DFT results

revTPSS predicts that La2NiIrSi2 (Imm2) has a net magnetization of 0.00 μB per atom. optB86b-vdW gives In3Te4 (R-3m) a net magnetization of 0.00 μB per atom. r2SCAN+rVV10 predicts that Cu2Ag2Sn (P4/m) has a net magnetization of 0.00 μB per atom. r2SCAN+U gives Ba2SrCoO4(O2) (P-1) a net magnetization of 0.00 μB per atom.